DFT results

1. otherwise bare Ge(001)-(2×1), reaction Cl* + H* → HCl(g) (recombinative desorption) at neighbouring atoms of two dimers in one row (Ge-Cl and Sn-H), 2.56 nm² cell: r2SCAN+rVV10 (remark: not checked against measurements) reaction energy (to the separated products) 1.37 eV, reaction energy (to the adsorbed products, before desorption) 1.02 eV, desorption energy of the gaseous product 0.35 eV
2. amorphous SiO2 with an areal OH density of 4.1 groups/nm², reaction O-H* + O-Hf(C5H5)(NMe2)2* → (O)2Hf(C5H5)(NMe2)* + HNMe2 (later ligand exchange; following O-H* + HfCp(NMe2)3 → O-Hf(C5H5)(NMe2)2* + HNMe2; the grafted Hf is bonded to one O of the surface), 1.45 nm² cell: r2SCAN+rVV10 (remark: not checked against measurements; one patch of a glass that a learned potential made) reaction energy (to the separated products) 0.09 eV, reaction energy (to the adsorbed products, before desorption) -0.51 eV, desorption energy of the gaseous product 0.60 eV
3. reaction Ru(Me-amd)* → Ru(CH3NC(CH3)NCH2)* + H* on Ru(10-15), Me-amd: N,N'-dimethylacetamidinate: RPBE//rev-vdW-DF2 (remark: this method puts whole depositions too far uphill) reaction energy (each species adsorbed separately) -0.41 eV
4. surface step BH3* + Cl* → BH2* + HCl* on an Mo(110) slab carrying 8.9 preadsorbed Cl atoms per nm², 1.12 nm² cell: RPBE//rev-vdW-DF2 (remark: not checked against measurements; the layer rearranges into a higher form than its reference, and a lower one may exist) reaction energy (each species adsorbed separately) -0.41 eV